When LaRhBN in P4/nmm is calculated with optPBE-vdW, the formation enthalpy is -1.20 eV per atom.
We ran HSE06 on ordered Ga1.5Al0.5NP in Cm and found that its formation enthalpy is -0.43 eV per atom.
When Ti2HfVGe2 in P-4m2 is calculated with TPSS (remark: doubtful: it includes the strain energy of another functional's geometry), the formation enthalpy is -0.53 eV per atom.
We ran PET-OMat-S (machine-learned potential) on K2LiTlI4 in P2/m and found that its formation enthalpy is -1.28 eV per atom.
We ran rVV10 on C5As4 in R3c and found that its formation enthalpy is 1.26 eV per atom.
We ran AM05 on MnCaSe2 in R-3m (remark: not the ground state; doubtful: it includes the strain energy of another functional's geometry) and found that its formation enthalpy is -1.07 eV per atom.
We ran LAK on Nb3In in Cmcm (remark: doubtful: it includes the strain energy of another functional's geometry) and found that its formation enthalpy is -0.05 eV per atom.
We ran PBEsol on Zn2BN2Cl in C2/c and found that its formation enthalpy is -0.60 eV per atom.
When Zr2AuZn in P4/mmm is calculated with HSE06 (remark: doubtful: it includes the strain energy of another functional's geometry), the formation enthalpy is -0.33 eV per atom.
We ran LDA on Al3B2N5 in R3m and found that its formation enthalpy is -1.33 eV per atom.
We ran r2SCAN+D3(BJ)-ATM on LiMgBO3 in P-1 (remark: doubtful: it includes the strain energy of another functional's geometry) and found that its formation enthalpy is -2.73 eV per atom.
We ran LDA on B2Al4P5As in P3m1 and found that its formation enthalpy is -0.24 eV per atom.
We ran MS2 on Ag2ScGaSSe3 in P1 (remark: doubtful: it includes the strain energy of another functional's geometry) and found that its formation enthalpy is -0.71 eV per atom.
We ran MS-PBEl on Cs2SN2 in R-3m and found that its formation enthalpy is -0.57 eV per atom.
We ran HSE06 on Ba2Bi2O7 in Imma and found that its formation enthalpy is -1.63 eV per atom.
We ran HSE06 on Au4BC in P4/mmm and found that its formation enthalpy is 1.29 eV per atom.